{"formula": "ordered BaIn0.5Ga1.5", "sg": "No. 8", "xc": "PET-OMat-S (machine-learned potential)", "remark": "without LO-TO splitting", "highest Γ-point phonon frequency [1/cm]": 152}
{"formula": "LaIrAl3", "sg": "I4mm", "case": "on the lattice of LaIrGa3", "xc": "N12", "remark": "without LO-TO splitting", "highest Γ-point phonon frequency [1/cm]": 369}
{"formula": "rutile-type RuO2", "case": "+3% biaxial strain in the (110) plane, other dimensions held", "experiment": "unstrained RuO2 (rutile, P42/mnm): highest zone-centre phonon 716 cm⁻¹ (single crystal, B2g, highest of Raman-active modes only, Raman scattering)", "xc": "GFN1-xTB (tight binding)", "remark": "without LO-TO splitting", "highest Γ-point phonon frequency [1/cm]": 506}
{"formula": "YSc2In2N5", "sg": "No. 166", "case": "-1.5% biaxial strain in the (0001) plane", "xc": "DFT (PBEsol)", "remark": "without LO-TO splitting", "highest Γ-point phonon frequency [1/cm]": 617}
{"formula": "TiRu2Ge", "sg": "No. 123", "xc": "DFT (r2SCAN)", "remark": "without LO-TO splitting", "highest Γ-point phonon frequency [1/cm]": 263}
{"formula": "ZrSnPtS6", "sg": "No. 156", "case": "+2.25% shear strain between [1-100] and [0001]", "xc": "rVV10", "remark": "without LO-TO splitting", "highest Γ-point phonon frequency [1/cm]": 339}
{"formula": "ordered HgGe0.5Si0.5Bi2", "sg": "No. 82", "xc": "DFT (r2SCAN)", "remark": "without LO-TO splitting", "highest Γ-point phonon frequency [1/cm]": 277}
{"formula": "In2Al2NSb3", "sg": "No. 160", "xc": "MACE-MPA-0 (machine-learned potential)", "remark": "without LO-TO splitting", "highest Γ-point phonon frequency [1/cm]": 678}